Simulation summary

Formula  System  Theory  Remark  Overall barrier (largest rise from any state to a later one, desorption included) [eV]
(101) face of α-cristobalite (SiO₂) bearing 4.9 single silanols (≡Si–OH) per square nanometre  reaction O-H* + Al(NMe2)3 → O-Al(NMe2)2* + HNMe2 (first ligand exchange), simulation cell of area 1.63 nm²  rev-vdW-DF2//r²SCAN+rVV10  r2SCAN+rVV10 missed its lab check on barriers; no saddle was found; the barrier from the intact adsorbed state is unknown; the path ends above the lowest product, and the step's own rise may be far lower  1.75